DFT results

According to PET-OMat-S+D3(BJ) (machine-learned potential), Hf2ZrS5Se (No. 8) has an E_f of -1.64 eV atom⁻¹.
According to GGA-PBEsol, Mn2NiSi (No. 119) (remark: doubtful) has a D(E) averaged from about 0.2 eV below to about 0.2 eV above EF of 0.778 states/eV per atom, a mean magnitude of the group velocity on the Fermi surface of 1.799 10⁵ m/s, a spin polarization ratio near the Fermi energy of 3.61 % and a maximum spin magnetic moment on a single atom of 1.810 μB.
At the GGA-PBE level, vanadium on the Zr site (site 1 of 2) in Zr2TiSiO8 (No. 119) (1 in 6) (remark: doubtful) shows a M_tot per cell of 0.998 μB.
At the PBE0 level, ordered MoS0.5Se1.5 (No. 156) shows a computed largest gap near EF of 1.907 eV and a computed electronic gap between occupied and empty levels of 1.907 eV.
According to DFT-LDA, NbWSi4 (100) (No. 12) (4.0 Å film) (remark: doubtful: it includes the strain energy of another functional's geometry) has a surface energy of 2.39 J m-2.
According to r²SCAN, α-MnAs (P63/mmc) has a magnetic moment per atom of 1.70 μ_B/atom. Experimentally, it has a saturation moment per atom of 1.7 μB (NiAs type, extrapolated to 0 K, magnetization).
At the DFT-LDA level, Ta3Nb3P2N4 (P1) shows a V/N of 12.2 A^3/atom.
According to GGA-PBEsol, VSb2 (vanadium diantimonide) (No. 140) has an a-axis length of 6.517 Å, a c-axis lattice parameter of 5.514 Å, a density of 8.352 g/cc, an average nearest-neighbor distance of 2.797 Å and a shortest interatomic distance of 2.757 Å. Experiment gives VSb2 (I4/mcm) a = 6.55, c = 5.63 Å (CuAl2 type).
According to GGA-PBE, the (10-10) surface of dhcp K (P63/mmc) (16.3 Å film) has a WF of 2.40 eV. Experiment gives K (Im-3m) a work function of 2.23 eV.
At the HSE06@PBE level, β-GaAlO3 (001) (16.8 Å film) shows an ionization potential of 8.40 eV.
According to r²SCAN, PdPt3As8 (No. 148) has a V/N of 18.1 A^3/atom.
According to GGA-PBEsol, ordered GeTe0.25Se0.75 (No. 160) has an E_f of -0.19 eV atom⁻¹.